Computed values

4H-SiC (space group P6₃mc), Hᵢ–O_C, at the h site of C, total magnetic moment 0 μ_B for q = +3 and 1 μ_B for q = +2
functional: hybrid DFT (HSE06)
remark: one charge is never the lowest (negative U); the pair isn't bound at some charges; such values missed their lab check
E_rel (q = +3, from the q = +2 geometry): 0.93 eV
E_rel (q = +2, from the q = +3 geometry): 0.66 eV

wurtzite AlN (space group P63mc), P on Al's site, net spin 0 μB at charge 0 and 1 μB at charge -1
functional: DFT (r2SCAN)
remark: one charge is never the lowest (negative U); such values missed their lab check
E_rel (q = 0, from the q = -1 geometry): 1.82 eV
S_HR in charge state 0, from the geometry of charge state -1: 29
effective vibrational quantum ħΩ at charge 0 along the generalized coordinate Q between charge states 0 and -1: 59 meV
effective vibrational quantum ħΩ at charge -1 along the generalized coordinate Q between charge states 0 and -1: 37 meV
emission linewidth at 0 K for hole capture by the -1 charge state: 0.55 eV

beta-Ga₂O₃ (space group C2/m), K_Ga, 6-coordinate Ga site, mean Ga–O bond length 2.00 Å, spin-only moments 0 μB (charge 0) and 1 μB (charge -1)
functional: HISS
remark: a lower electronic state was found; one charge is never the lowest (negative U); from an extrapolated curve; such values missed their lab check
E_rel (q = -1, from the q = 0 geometry): 4.95 eV

alpha-quartz SiO₂, Zr_Si–Ga_Si, net spin moment: 1 μB for charge 0, 0 μB for charge -1
functional: DFT (r2SCAN)
remark: the pair isn't bound at some charges; from an extrapolated curve; such values missed their lab check
E_rel (q = 0, from the q = -1 geometry): 0.75 eV
S_HR in charge state 0, from the geometry of charge state -1: 23

monoclinic HfO₂ (space group P2₁/c), Lu_Hf–Lu_Hf, μ_tot(q = -1) = 1 μB, μ_tot(q = -2) = 0 μB, q = -1 in a metastable atomic configuration
functional: DD-r2SCAN
remark: one charge is never the lowest (negative U); the pair isn't bound at some charges; from an extrapolated curve; such values missed their lab check
E_rel (q = -1, from the q = -2 geometry): 1.19 eV
S_HR in charge state -1, from the geometry of charge state -2: 40

beta-Si₃N₄, Hᵢ–Hᵢ, net spin moment: 0 μB for charge +2, 1 μB for charge +1
functional: hybrid DFT (HSE06)
remark: one charge is never the lowest (negative U); the pair isn't bound at some charges; such values missed their lab check
E_rel (q = +2, from the q = +1 geometry): 4.30 eV

α-Al2O3 (space group R-3c), interstitial Fe, net spin 3 μB at charge +1 and 2 μB at charge 0
functional: DD-r2SCAN
remark: such values missed their lab check
E_rel (q = +1, from the q = 0 geometry): 1.32 eV
S_HR in charge state +1, from the geometry of charge state 0: 16
effective vibrational quantum ħΩ at charge +1 along the generalized coordinate Q between charge states +1 and 0: 75 meV
E_rel (q = 0, from the q = +1 geometry): 1.29 eV
S_HR in charge state 0, from the geometry of charge state +1: 16
effective vibrational quantum ħΩ at charge 0 along the generalized coordinate Q between charge states +1 and 0: 74 meV

Si, Nᵢ–As_Si, net spin moment: 1 μB for charge +1, 0 μB for charge 0
functional: hybrid DFT (HSE06)
remark: one charge is never the lowest (negative U); from an extrapolated curve; such values missed their lab check
E_rel (q = +1, from the q = 0 geometry): 0.32 eV
S_HR in charge state +1, from the geometry of charge state 0: 19

tetragonal SrTiO₃ (space group I4/mcm), Os_Ti, net spin moment: 1 μB for charge -1, 0 μB for charge -2
functional: hybrid DFT (HSE06)
remark: depends on the cell's size; may include a distortion of the host itself; such values missed their lab check
E_rel (q = -1, from the q = -2 geometry): 0.55 eV
S_HR in charge state -1, from the geometry of charge state -2: 10
effective vibrational quantum ħΩ at charge -1 along the generalized coordinate Q between charge states -1 and -2: 35 meV
E_rel (q = -2, from the q = -1 geometry): 0.55 eV
S_HR in charge state -2, from the geometry of charge state -1: 11
effective vibrational quantum ħΩ at charge -2 along the generalized coordinate Q between charge states -1 and -2: 34 meV

anatase (TiO₂), V_Ti, μ_tot(q = 0) = 2 μB, μ_tot(q = -1) = 1 μB, q = 0 in a metastable atomic configuration
functional: hybrid DFT (HSE06)
remark: one charge is never the lowest (negative U); such values missed their lab check
E_rel (q = -1, from the q = 0 geometry): 2.06 eV